Calculated properties

formula & system & method & remark & result \\
\hline
hydroxylated monoclinic ZrO2(-111), with 4.5 bridging OH per nm² & reaction Ru(tmm)(CO)3 → Ru(tmm)(CO)2* + CO (Ru(tmm)(CO)3 = tricarbonyl(trimethylenemethane)ruthenium) at a full inhibitor layer of butylphosphonic acid (bound by BuPO3H2 + OH* → PC4H10O3* + H2O; 4.5 per nm²), 1.33 nm² cell & ωB97M-V//r2SCAN+rVV10 & not checked against measurements; a surface atom is drawn up, over an unknown barrier; from a constrained structure, not a true saddle; the reference layer relaxed to a lower form & transition-state energy referenced to the reactants at infinite separation 7.72 eV; Ea from the adsorbed state 8.41 eV; ΔE‡ shift of the TS level by the inhibitor (inhibited − uninhibited, best site on each) 7.03 eV \\
clean Ru(0001) surface & reaction Ru(tmm)(CO)3 → C7H5O3Ru* + H* (by C-H scission; Ru(tmm)(CO)3 = tricarbonyl(trimethylenemethane)ruthenium) at a full inhibitor layer of acetylacetone (enol) (bound by Hacac → C5H7O2* + ½ H2; 2.5 per nm²), less one molecule per cell,, cell footprint 1.57 nm² & rev-vdW-DF2//r2SCAN+rVV10 & not checked against measurements; the top may be a constrained point on the way into the layer & transition-state energy referenced to the reactants at infinite separation -0.32 eV; ΔE‡ shift of the TS level by the inhibitor (inhibited − uninhibited, best site on each) 2.72 eV \\
amorphous SiO2 with 4.1 OH per 100 Å² of surface & reaction O-[C3H9Si]* + Hf(NO3)4 → O-Hf(NO3)3* + [C3H9Si]NO3 at a full inhibitor layer of (dimethylamino)trimethylsilane (bound by SiMe3(NMe2) + H* → SiC3H9* + C2H7N; 2.8 per nm²), less one molecule per cell,, cell footprint 1.45 nm² & HSE06-D3(BJ)//r2SCAN+rVV10 & not checked against measurements; one patch of a glass that a learned potential made; the slab has a lower form & transition-state energy referenced to the reactants at infinite separation 1.26 eV; Ea from the adsorbed state 2.09 eV; reaction energy to the adsorbed products, relative to the separated reactants -0.18 eV; reaction energy including product desorption, relative to the separated reactants -0.04 eV \\
clean Mo(110) surface & reaction Mo(CO)6 → Mo(CO)5* + CO* at a full inhibitor layer of 1,2,4-triazole (bound by triazole → C2H3N3*; 2.6 per nm²), cell footprint 1.54 nm² & r2SCAN+rVV10 & not checked against measurements; the inhibitors move aside, over an unknown barrier; the top may be a constrained point on the way into the layer & transition-state energy referenced to the reactants at infinite separation -0.46 eV; ΔE‡ shift of the TS level by the inhibitor (inhibited − uninhibited, best site on each) 4.86 eV \\
amorphous Al2O3 with 7.2 OH per 100 Å² of surface & reaction O-H* + Hf(NMe2)4 → O-Hf(NMe2)3* + HNMe2 (Hf(NMe2)4 = tetrakis(dimethylamido)hafnium) at a full inhibitor layer of bis(dimethylamino)dimethylsilane (bound by SiMe2(NMe2)2 + H* → SiC4H12N* + C2H7N; 1.8 per nm²), less one molecule per cell,, cell footprint 1.11 nm² & optB88-vdW//r2SCAN+rVV10 & not checked against measurements; one patch of a glass that a learned potential made; the slab has a lower form & transition-state energy referenced to the reactants at infinite separation -1.74 eV \\
amorphous Si3N4 with 4.3 NH2 and 4.3 NH per 100 Å² of surface & reaction [C5H7O2]* + Ru(PhEt)(Et-chd) → [C5H7O2]Ru(PhEt)* + Et-chd (Ru(PhEt)(Et-chd) = (1-ethyl-1,4-cyclohexadiene)(ethylbenzene)ruthenium) at a full inhibitor layer of acetylacetone (enol) (bound by Hacac + NH2* → C5H7O2* + NH3; 3.4 per nm²), cell footprint 1.16 nm² & rev-vdW-DF2//r2SCAN+rVV10 & not checked against measurements; from a constrained structure, not a true saddle; its edge-sharing tetrahedra may be unusually reactive; one patch of a glass that a learned potential made; the products lie above the transition state; the slab has a lower form & transition-state energy referenced to the reactants at infinite separation 1.40 eV \\
clean W(110) surface & reaction [C6H13S]* + HfCl4 → Cl* + [C6H13S]HfCl3 at a full inhibitor layer of hexanethiol (bound by HexSH → C6H13S* + ½ H2; 6.1 per nm²), cell footprint 1.48 nm² & optB88-vdW//r2SCAN+rVV10 & not checked against measurements; a higher saddle may lie on the way; an unconfirmed saddle & transition-state energy referenced to the reactants at infinite separation 2.37 eV; Ea from the adsorbed state 2.70 eV \\
amorphous HfO2 with 6.7 OH per 100 Å² of surface & reaction O-H* + ZrCl4 → O-ZrCl3* + HCl, cell footprint 1.19 nm² & rev-vdW-DF2//r2SCAN+rVV10 & r2SCAN+rVV10 missed its lab check on barriers; one patch of a glass that a learned potential made & transition-state energy referenced to the reactants at infinite separation -1.32 eV \\
amorphous Ta2O5 with 4.7 OH per nm² & reaction O-H* + MoO2Cl2 → O-MoO2Cl* + HCl at a full inhibitor layer of trimethoxy(propyl)silane (bound by Si(nPr)(OMe)3 + H* → SiC5H13O2* + CH4O; 1.6 per nm²), less one molecule per cell,, 1.27 nm² cell & HSE06-D3(BJ)//r2SCAN+rVV10 & not checked against measurements; an unconfirmed saddle; one patch of a glass that a learned potential made; the slab has a lower form & transition-state energy referenced to the reactants at infinite separation -0.56 eV; Ea from the adsorbed state 0.76 eV; ΔE‡ shift of the TS level by the inhibitor (inhibited − uninhibited, best site on each) 0.82 eV \\
clean Cu(111) surface & reaction Hf(MeCp)2Me(OMe) → Hf(MeCp)2(OMe)* + Me* (Hf(MeCp)2Me(OMe) = methoxo(methyl)bis(methylcyclopentadienyl)hafnium) at a full inhibitor layer of butanethiol (bound by BuSH → C4H9S* + ½ H2; 6.1 per nm²), less one molecule per cell,, cell footprint 1.48 nm² & optB88-vdW//r2SCAN+rVV10 & not checked against measurements; a lower path may exist; a surface atom is drawn up, over an unknown barrier; an unconfirmed saddle & transition-state energy referenced to the reactants at infinite separation 1.95 eV; Ea from the adsorbed state 2.90 eV; ΔE‡ shift of the TS level by the inhibitor (inhibited − uninhibited, best site on each) 2.35 eV \\
pristine TiN(100) & reaction Ru(EtCp)2 → C14H17Ru* + H* (by C-H scission, on the surface's metal atoms; Ru(EtCp)2 = bis(ethylcyclopentadienyl)ruthenium) at a full inhibitor layer of benzotriazole (bound by benzotriazole → C6H4N3* + ½ H2; 5.0 per nm²), less one molecule per cell,, cell footprint 1.78 nm² & rev-vdW-DF2//r2SCAN+rVV10 & not checked against measurements; from a constrained structure, not a true saddle & transition-state energy referenced to the reactants at infinite separation 3.31 eV; Ea from the adsorbed state 3.89 eV; ΔE‡ shift of the TS level by the inhibitor (inhibited − uninhibited, best site on each) 2.83 eV \\
organosilicate glass (SiCOH) with one methyl group to three Si (modelled as Si30C10O55H30) & reaction Si-O + HF → Si-F + H-O of one molecule with one Si-O bond, at one 1.64 Å bond picked for a low transition state, with the attacked Si bonded to 3 O and 1 C, and the leaving O to 2 Si at an angle of 124° to the bond & r2SCAN on r2SCAN+rVV10 geometries & barely checked against measurements; the glass is a bond-switching model; probably about 0.2 eV too low, to judge by coupled cluster on molecules & energy of the activated complex relative to the free gas and the bare glass 0.64 eV; ETS − E(lowest state of the molecule beside the bond) 0.95 eV \\